First-principles data

We ran HSE06 on Fe at the Ti position in rutile titanium dioxide [P42/mnm] (charge +2, spin 2, about Cs symmetry, nucleus: Fe with 6 O at 1.76 to 1.91 Å, part of the defect and with the most spin) (remark: transition-metal guests' couplings missed their lab check; the orbital term is left out, and may be large) and found that its ⁵⁷Fe Fermi contact coupling is -12.2 MHz and its b(⁵⁷Fe) in A∥ = a + 2b is -0.88 MHz.
When B on Si's site next to interstitial Fe in diamond cubic Si [Fd-3m] (charge +1, spin 2, about Cs symmetry, nucleus: Fe with 1 B at 2.17 Å and 9 Si at 2.44 to 2.87 Å, part of the defect and with the most spin) is calculated with r2SCAN on HSE06 geometries (remark: transition-metal guests' couplings missed their lab check; the orbital term is left out, and may be large), the ⁵⁷Fe Fermi contact coupling is -7.99 MHz and the b(⁵⁷Fe) in A∥ = a + 2b is 1.48 MHz.